DFT results

HISS run on ordered In0.625Al0.375As in #16, Al_In (q = 0) (site 3 of 4), 32-site supercell finished: calculated widest gap near the Fermi level = 1.620 eV, calculated gap between filled and empty levels = 1.620 eV
HSE06 run on SrAs2SeS3 in P1 finished: calculated band gap = 2.14 eV
PET-OMat-S (machine-learned potential) run on BaNi3 in P63/mmc finished: volume = 19.7 Å³ per atom
HSE06 run on Al4As3Ga4N5 in #8, Ga_As (q = 0) (next to 4 Ga), 32 atoms per supercell, pure elements as reference (remark: doubtful: it includes the strain energy of another functional's geometry) finished: formation energy = 1.59 eV
r2SCAN run on ordered Mg0.4Zn0.6S in #44, Cl_S (next to 3 Mg and 1 Zn), site fraction 1/15 finished: lattice constant a = 3.910 Å, lattice constant b = 19.64 Å, lattice constant c = 5.525 Å, mean distance from the doped site to its 4 nearest neighbours = 2.630 Å, change in volume per atom = 2.119 %
r²SCAN+D3(BJ)-ATM+SOC run on InPt4 in #74, (001) facet, 6.9 Å thin film finished: density of states within about 0.2 eV of the Fermi level = 0.942 states/eV per atom
SevenNet-l3i5 (machine-learned potential) run on ordered Hf0.75Zr0.25C in #123 finished: formation energy = -0.97 eV per atom
PBEsol run on iron diboride (FeB2) in #194, (10-10) facet, 7.2 Å thin film finished: work function = 4.68 eV
PBEsol run on Ni7Pd3 in #12, (100) facet, 19.1 Å thin film finished: surface energy = 2.31 J/m²
r²SCAN+D3(BJ) run on Au2MgYZn2 in #164, (11-20) facet, 8.9 Å thin film finished: surface energy = 1.49 J/m²
PBEsol run on Ca4Pd2N in I4/mmm, (100) surface, 7.0 Å film finished: work function = 2.87 eV
HSE06 run on Ca3Ag2 in P4/mbm, (100) surface, 16.0 Å film (remark: doubtful: it includes the strain energy of another functional's geometry) finished: surface energy = 0.64 J/m²
r2SCAN run on Ge2Lu2Mg in #127, (100) facet, 7.1 Å thin film finished: work function = 3.28 eV
SCAN+rVV10 run on Pb5SSe3Te in Cm, neutral Pb vacancy (next to 2 S, 3 Se and 1 Te), 30-atom cell, from the pure elements (remark: doubtful: it includes the strain energy of another functional's geometry) finished: formation energy = 2.11 eV
HSE06 run on La3P2 in #166, (11-20) facet, 4.1 Å thin film finished: work function = 2.20 eV
r2SCAN run on Al4IrRh, (010) slab, film thickness ~7 Å, plane indexed on the ordered lattice, Ni replacing the outermost Al atoms finished: density of states within about 0.2 eV of the Fermi level = 0.664 states/eV per atom, spin polarisation near the Fermi level = -44.03 %, largest spin moment on one atom = 0.660 μB